With r²SCAN+rVV10, we obtain for BeB2Se4 (I-4) a density of 4.88 g/cm3, an energy above the convex hull of competing phases of 31 meV atom⁻¹ and a cohesive energy Ec of 4.28 eV per atom.
Calculations on Li2BeGe (F-43m) with r²SCAN+rVV10 yield an atomic volume of 12.1 A^3/atom.
With r2SCAN, we obtain for Ti4SiAs3 (P-6m2) a ΔHf of -0.90 eV per atom.
Calculations on Si3F10 (P1) with DD-r²SCANH yield an Eg^dir − Eg (DD-r2SCANH) of 0.00 eV.
Calculations on Ag2In2Mo9Se11 (C2/c) (temperature: 300) with Boltzmann equation in PET-MAD, on a structure that the potential relaxed and DFT didn't yield a MLIP-BTE average phonon linewidth normalized by frequency at room temperature of 9.21 %.
With r²SCAN+rVV10, we obtain for LiBiSe2 (Fd-3m) a fraction of the positive contribution to thermal expansion canceled by modes with negative Grüneisen parameters at room temperature (r2SCAN) of 0.00 % and a tensile modulus × squared mean CLTE (300 K, r2SCAN with dispersion correction) of 50.8 J/(m³ K²).
With r2SCAN, we obtain for ordered VFe2Ge0.5Si0.5 (R-3m) an atomic volume of 11.5 A^3/atom.
Calculations on RbGaSnTe4 (P4/nbm) (temperature: 300) with Boltzmann equation in r²SCAN+rVV10 yield an isotropically averaged lattice contribution to the thermal conductivity at room temperature (vdW-corrected r2SCAN) of 0.98 W m-1 K-1, a lattice contribution to the thermal conductivity along the least conducting axis at room temperature, calculated by solving the BTE with the r²SCAN functional of 0.50 W m-1 K-1, a ratio of maximum to minimum directional lattice thermal conductivity at room temperature from the Boltzmann transport equation with the r2SCAN functional of 3.89, a mean relative phonon linewidth at room temperature (BTE, r2SCAN) of 3.21 % and a Wigner coherence term as a fraction of the total lattice thermal conductivity at room temperature (r2SCAN, Boltzmann transport) of 7.93 %.
With Boltzmann equation in PET-MAD, on a structure that the potential relaxed and DFT didn't, we obtain for VFeRuAl (F-43m) (temperature: 300) a Tr(κL)/3 at room temperature (BTE, ML interatomic potential) of 34.82 W m-1 K-1, a phonon thermal conductivity in the direction of highest conductivity at room temperature from Boltzmann transport calculations with an ML potential of 34.82 W m-1 K-1, a κL along the lowest-κ direction at room temperature (MLIP, BTE) of 34.82 W m-1 K-1, a κL,max/κL,min at room temperature (MLIP, BTE) of 1.00, an isotropic average of κl at room temperature in the absence of isotopic disorder (MLFF-based Boltzmann transport calculation) of 38.20 W m-1 K-1 and a MLIP-BTE average phonon linewidth normalized by frequency at room temperature of 0.30 %.
With PBEsol, we obtain for the (010) face of MgPtBe2 (Cmcm) an E_surf of 1.10 J m⁻².
With r2SCAN, we obtain for Al2Nb6O11 (P-3m1) (temperature: 300, grain: 50) a κL along the highest-κ direction at room temperature (r2SCAN, BTE) of 29.46 W m-1 K-1, an isotope-pure κph at room temperature, averaged over directions (BTE, r2SCAN) of 25.59 W m-1 K-1, a 4-phonon to total scattering rate ratio for heat-carrying modes (phonon BTE, r2SCAN, 300 K) of 1.7 %, a MFP below which phonons contribute 50% of κ_lat at room temperature (r²SCAN, BTE) of 157.3 nm, a κ_lat along the a axis at room temperature from the phonon Boltzmann equation in r2SCAN of 29.46 W m-1 K-1 and a BTE-calculated b-direction phonon thermal conductivity κph at room temperature in r2SCAN of 29.46 W m-1 K-1.
With r2SCAN, we obtain for the (001) surface of Na2BaO (P4/nmm) an E_surf of 0.17 J m⁻².
With r2SCAN, we obtain for ScMgNiGa2Al10 (P4mm) a ΔHf of -0.23 eV per atom.
Calculations on ordered Ge0.75Si0.25 (Pmc21) with HSE06 yield a calculated band gap of 0.63 eV.
Calculations on Pr2MgNiO6 (P63mc) with r2SCAN yield an atomic volume of 11.4 A^3/atom.
Calculations on the (120) surface of VMn2Co3Ge3 (Amm2) with r2SCAN yield a vacuum work function of 4.19 eV.
With r²SCAN, from the Fermi surface, we obtain for Ag4CdSn (Amm2) an average plasma frequency ωp of 7.15 eV.
Calculations on ErSCl (Pmmn) with r²SCAN+rVV10 yield a bulk modulus of 32 GPa.
Calculations on Ba5Hg3 (P63/mcm) (wavelength: 555, thickness: 10) with r²SCAN, from the optical spectrum yield a plasma frequency of the Drude term of 1.13 eV.
With r2SCAN, we obtain for the (11-1) face of YThB5 (P21/c) a vacuum work function of 2.72 eV.
With r2SCAN, we obtain for MnIr2Se4 (C2/m) (remark: without scattering by spins) a κ_lat along the a axis at room temperature from the phonon Boltzmann equation in r2SCAN of 2.73 W m-1 K-1, a BTE-calculated b-direction phonon thermal conductivity κph at room temperature in r2SCAN of 8.00 W m-1 K-1, a c-axis phonon thermal conductivity κph at room temperature (Boltzmann transport equation, r²SCAN meta-GGA) of 6.67 W m-1 K-1, an isotope-pure κph at room temperature, averaged over directions (BTE, r2SCAN) of 5.42 W m-1 K-1 and a κL along the highest-κ direction at room temperature (r2SCAN, BTE) of 8.00 W m-1 K-1.
Calculations on ErMg2S3 (P-3m1) with r2SCAN yield an atomic volume of 18.5 A^3/atom.
With r2SCAN, we obtain for Nb9AuIn (I4mm) a bulk modulus of 161 GPa.
With r2SCAN, we obtain for the (30-2) face of ZnBe3Te4 (C2) an E_surf of 0.40 J m⁻².